Calculations on Mg2Cd4Se3STe2 (P1, triclinic) with PBEsol yield an electron effective mass m* of 0.11 m₀.
Calculations on Y2RhGa3 (Cm, monoclinic) with PET-OMAD-S (machine-learned potential) yield a lowest zone-center optical phonon frequency (negative if imaginary) of 78.45 cm-1.